With DFT-r2SCAN, we obtain for an O atom (bonded to 2 In, 1 Ga and 1 Zn; to 1 In, 1 Ga and 1 Zn without the defect; 3.84 Å from the defect) at interstitial H (charge -1; as a hydroxyl; nearest metals Zn at 2.3 Å, Zn at 2.4 Å, In at 3.0 Å, Ga at 3.0 Å and In at 3.0 Å) in amorphous phase of InGaZnO$_{4}$ (270 K/ps quench) (remark: such values missed their lab check; a learned potential made the glass; metals trap two of the electrons, and in HSE06 such forms are almost never as stable as charge +1) a quadrupole coupling C_Q of ¹⁷O of 3.70 MHz and a field-gradient asymmetry η of 0.41.
With LAK on r2SCAN geometries, we obtain for an O atom (bonded to 2 In and 1 Ga; 3.93 Å from the defect) at an O vacancy (charge +2; the missing O was bonded to 1 In and 2 Ga; nearest metals Ga at 1.8 Å, Ga at 2.3 Å, In at 2.5 Å, In at 3.1 Å and In at 3.4 Å) in amorphous indium-gallium oxide (1:1 In:Ga) (remark: such values missed their lab check; a learned potential made the glass) a quadrupole coupling C_Q of ¹⁷O of 5.21 MHz.
Calculations on an O atom (bonded to 1 Ga and 2 Zn; 2.62 Å from the defect) at an O vacancy holding two H (charge +2; as one H on metal and a hydroxyl; the missing O was bonded to 1 Ga and 3 Zn; nearest metals Ga at 1.6 Å, Zn at 2.1 Å, Zn at 2.1 Å, Zn at 2.6 Å and In at 3.4 Å) in amorphous mixed oxide of indium, gallium and zinc in the atomic proportions 1:3:6 with HSE06 on r2SCAN geometries (remark: such values missed their lab check; a learned potential made the glass) yield a quadrupole coupling C_Q of ¹⁷O of -5.00 MHz.
Calculations on an O atom (bonded to 1 In and 3 Zn; 3.37 Å from the defect) at an O vacancy holding one H (charge +1; as H on metal; the missing O was bonded to 1 In and 3 Zn; nearest metals Zn at 1.8 Å, In at 2.1 Å, Zn at 2.5 Å, Zn at 2.6 Å and Zn at 2.9 Å) in amorphous indium-zinc oxide (1:3 In:Zn) with LAK on r2SCAN geometries (remark: such values missed their lab check; a learned potential made the glass) yield a quadrupole coupling C_Q of ¹⁷O of 4.04 MHz.
Calculations on an O atom (bonded to 2 In and 2 Zn at 1.98 to 2.40 Å) in amorphous indium-zinc oxide (1:5 In:Zn) (quenched, defect-free, sample ID 6) with r2SCAN with semicore states (remark: such values missed their lab check; a learned potential made the glass) yield a quadrupole coupling C_Q of ¹⁷O of 2.81 MHz.
With HSE06 on r2SCAN geometries, we obtain for an O atom (bonded to 2 In and 2 Zn; 3.62 Å from the defect) at an O vacancy with one H 4.1 Å away (charge -1; as H on metal; the missing O was bonded to 2 In and 2 Zn; the metals nearest to the vacant site are Zn at 1.6 Å, In at 1.8 Å, In at 2.5 Å, In at 3.1 Å and Zn at 3.3 Å) in amorphous indium-zinc oxide (1:1 In:Zn) (remark: such values missed their lab check; a learned potential made the glass; metals trap two of the electrons, and in HSE06 such forms are almost never as stable as charge +1) a quadrupole coupling C_Q of ¹⁷O of 1.98 MHz.
Calculations on an O atom (bonded to 2 Ga and 1 Zn; 3.07 Å from the defect) at an O vacancy with one H 2.1 Å away (charge -1; as H on metal; the missing O was bonded to 3 Ga; the metals nearest to the vacant site are Ga at 1.5 Å, Ga at 1.7 Å, Ga at 2.5 Å, Ga at 3.5 Å and Zn at 3.5 Å) in amorphous gallium-zinc oxide (5:1 Ga:Zn) with LAK on r2SCAN geometries (remark: such values missed their lab check; a learned potential made the glass; metals trap two of the electrons) yield a quadrupole coupling C_Q of ¹⁷O of 4.70 MHz.
With LAK on r2SCAN geometries, we obtain for an O atom (bonded to 2 Ga and 1 Zn at 1.84 to 2.07 Å) in amorphous mixed oxide of indium, gallium and zinc in the atomic proportions 2:3:1 (quenched, defect-free, sample ID 7) (remark: such values missed their lab check; a learned potential made the glass) a quadrupole coupling C_Q of ¹⁷O of 5.60 MHz.
Calculations on an O atom (bonded to 1 Ga and 3 Zn at 1.85 to 2.16 Å) in amorphous gallium-zinc oxide (1:1 Ga:Zn) (quenched, defect-free, sample ID 8) with LAK on r2SCAN geometries (remark: such values missed their lab check; a learned potential made the glass) yield a quadrupole coupling C_Q of ¹⁷O of 2.57 MHz.
With LAK on r2SCAN geometries, we obtain for an O atom (bonded to 3 In and 1 Ga; to 2 In and 1 Ga without the defect; 3.39 Å from the defect) at interstitial H (charge -1; as a hydroxyl; nearest metals Ga at 2.4 Å, In at 2.5 Å, In at 2.7 Å, In at 2.9 Å and In at 3.0 Å) in amorphous In-Ga oxide (In:Ga = 2:1) (remark: such values missed their lab check; a learned potential made the glass; the structure isn't a minimum in HSE06; it may ionize in a larger cell; metals trap two of the electrons, and in HSE06 such forms are almost never as stable as charge +1) a quadrupole coupling C_Q of ¹⁷O of -4.10 MHz.
With HSE06 on r2SCAN geometries, we obtain for an O atom (bonded to 2 Ga and 1 Zn; to 2 Ga and 2 Zn without the defect; 2.93 Å from the defect) at interstitial H (charge -1; as H on metal; nearest metals Zn at 1.6 Å, Zn at 1.7 Å, Ga at 2.7 Å, Zn at 3.0 Å and Ga at 3.5 Å) in amorphous gallium-zinc oxide (1:2 Ga:Zn) (remark: such values missed their lab check; a learned potential made the glass; usually not the lowest form at this charge; includes a lasting rearrangement of the glass) a quadrupole coupling C_Q of ¹⁷O of 3.91 MHz.
With DFT-r2SCAN, we obtain for an O atom (bonded to 2 Ga and 1 Zn; 2.79 Å from the defect) at an O vacancy with one H 3.2 Å away (charge -1; as H on metal; the missing O was bonded to 1 In, 1 Ga and 2 Zn; the metals nearest to the vacant site are Ga at 1.5 Å, In at 1.9 Å, Zn at 2.2 Å, In at 3.0 Å and In at 3.6 Å) in amorphous mixed oxide of indium, gallium and zinc in the atomic proportions 2:1:2 (remark: such values missed their lab check; a learned potential made the glass; metals trap two of the electrons, and in HSE06 such forms are almost never as stable as charge +1) a quadrupole coupling C_Q of ¹⁷O of 4.99 MHz and a field-gradient asymmetry η of 0.45.
Calculations on an O atom (bonded to 1 In and 2 Ga at 1.84 to 2.22 Å) in amorphous mixed oxide of indium, gallium and zinc in the atomic proportions 3:1:1 (quenched, defect-free, sample ID 8) with r2SCAN with semicore states (remark: such values missed their lab check; a learned potential made the glass) yield a quadrupole coupling C_Q of ¹⁷O of 4.53 MHz.
With DFT-r2SCAN, we obtain for an O atom (bonded to 4 Zn; 3.34 Å from the defect) at an O vacancy holding one H (charge -1; as H on metal; the missing O was bonded to 1 Ga and 3 Zn; nearest metals Ga at 1.6 Å, Zn at 1.7 Å, Zn at 2.1 Å, Zn at 2.2 Å and Zn at 3.0 Å) in amorphous gallium-zinc oxide (1:5 Ga:Zn) (remark: such values missed their lab check; a learned potential made the glass; it may ionize in a larger cell; metals trap two of the electrons, and in HSE06 such forms are almost never as stable as charge +1) a quadrupole coupling C_Q of ¹⁷O of -1.24 MHz and a field-gradient asymmetry η of 0.55.
With LAK on r2SCAN geometries, we obtain for an O atom (bonded to 3 Ga; to 2 Ga and 1 Zn without the defect; 2.01 Å from the defect) at an O vacancy (charge +2; the missing O was bonded to 2 Ga and 1 Zn; nearest metals Ga at 1.9 Å, Zn at 2.1 Å, Ga at 2.6 Å, Ga at 3.2 Å and Zn at 3.3 Å) in amorphous mixed oxide of indium, gallium and zinc in the atomic proportions 1:3:2 (remark: such values missed their lab check; a learned potential made the glass) a quadrupole coupling C_Q of ¹⁷O of 5.68 MHz.
Calculations on an O atom (bonded to 2 In and 1 Zn at 1.91 to 2.12 Å) in amorphous indium-zinc oxide (1:2 In:Zn) (quenched, defect-free, sample ID 4) with r2SCAN with semicore states (remark: such values missed their lab check; a learned potential made the glass) yield a quadrupole coupling C_Q of ¹⁷O of 5.56 MHz.
Calculations on an O atom (bonded to 2 In and 2 Ga; 3.66 Å from the defect) at interstitial H (charge -1; as a hydroxyl; nearest metals Zn at 2.4 Å, Ga at 2.5 Å, Ga at 2.5 Å, Ga at 2.6 Å and Zn at 3.3 Å) in amorphous mixed oxide of indium, gallium and zinc in the atomic proportions 2:1:3 with LAK on r2SCAN geometries (remark: such values missed their lab check; a learned potential made the glass; metals trap two of the electrons, and in HSE06 such forms are almost never as stable as charge +1; includes a lasting rearrangement of the glass) yield a quadrupole coupling C_Q of ¹⁷O of 3.73 MHz.
Calculations on an O atom (bonded to 1 Ga and 2 Zn; 3.02 Å from the defect) at an O vacancy (charge 0; the missing O was bonded to 2 Ga and 1 Zn; nearest metals Ga at 1.4 Å, Zn at 1.7 Å, Ga at 1.8 Å, Zn at 3.3 Å and Ga at 3.5 Å) in amorphous gallium-zinc oxide (2:1 Ga:Zn) with DFT-r2SCAN (remark: such values missed their lab check; a learned potential made the glass) yield a quadrupole coupling C_Q of ¹⁷O of 5.12 MHz and a field-gradient asymmetry η of 0.33.
Calculations on an O atom (neighbours In at 2.02 Å (which has 5 O), In at 2.13 Å (6 O), In at 2.16 Å (5 O), In at 2.51 Å (5 O); 2.73 Å from the defect) at an O vacancy holding one H (charge +1; as H on metal; the missing O was bonded to 2 In, 1 Ga and 1 Zn; nearest metals Ga at 1.8 Å, Zn at 2.1 Å, In at 2.2 Å, In at 2.5 Å and In at 3.4 Å) in amorphous mixed oxide of indium, gallium and zinc in the atomic proportions 3:2:1 with LAK on r2SCAN geometries (remark: such values missed their lab check; a learned potential made the glass) yield a quadrupole coupling C_Q of ¹⁷O of 2.55 MHz and a field-gradient asymmetry η of 0.71.
Calculations on an O atom (bonded to 4 In; 3.09 Å from the defect) at an O vacancy holding one H (charge +1; as H on metal; the missing O was bonded to 3 In and 1 Zn; nearest metals In at 2.1 Å, In at 2.2 Å, In at 2.6 Å, Zn at 3.3 Å and In at 3.4 Å) in amorphous In-Zn oxide (In:Zn = 5:1) with HSE06 on r2SCAN geometries (remark: such values missed their lab check; a learned potential made the glass) yield a quadrupole coupling C_Q of ¹⁷O of 1.94 MHz.
Calculations on an O atom (bonded to 3 Ga; 3.72 Å from the defect) at interstitial H (charge -1; as a hydroxyl; nearest metals Zn at 2.3 Å, Ga at 2.3 Å, In at 2.5 Å, Ga at 2.8 Å and Ga at 3.0 Å) in amorphous In-Ga-Zn oxide (In:Ga:Zn = 1:4:1) with DFT-r2SCAN (remark: such values missed their lab check; a learned potential made the glass; metals trap two of the electrons, and in HSE06 such forms are almost never as stable as charge +1) yield a quadrupole coupling C_Q of ¹⁷O of 4.10 MHz and a field-gradient asymmetry η of 0.53.
With HSE06 on r2SCAN geometries, we obtain for an O atom (bonded to 2 In and 2 Ga; 2.75 Å from the defect) at interstitial H (charge +1; as a hydroxyl; nearest metals Ga at 2.4 Å, Ga at 2.5 Å, In at 2.5 Å, Ga at 2.6 Å and In at 2.8 Å) in amorphous indium-gallium oxide (1:2 In:Ga) (remark: such values missed their lab check; a learned potential made the glass) a quadrupole coupling C_Q of ¹⁷O of 2.85 MHz.
Calculations on an O atom (bonded to 3 In and 1 Zn at 2.01 to 2.23 Å) in amorphous mixed oxide of indium, gallium and zinc in the atomic proportions 5:1:6 (quenched, defect-free, sample ID 7) with r2SCAN with semicore states (remark: such values missed their lab check; a learned potential made the glass) yield a quadrupole coupling C_Q of ¹⁷O of -2.23 MHz.
With LAK on r2SCAN geometries, we obtain for an O atom (bonded to 4 In; 2.32 Å from the defect) at an O vacancy with one H 3.6 Å away (charge -1; as H on metal; the missing O was bonded to 3 In and 1 Ga; the metals nearest to the vacant site are Zn at 1.5 Å, Ga at 1.6 Å, In at 2.5 Å, Zn at 2.8 Å and Zn at 3.5 Å) in amorphous mixed oxide of indium, gallium and zinc in the atomic proportions 3:1:2 (remark: such values missed their lab check; a learned potential made the glass; it may ionize in a larger cell; metals trap two of the electrons, and in HSE06 such forms are almost never as stable as charge +1) a quadrupole coupling C_Q of ¹⁷O of 1.73 MHz.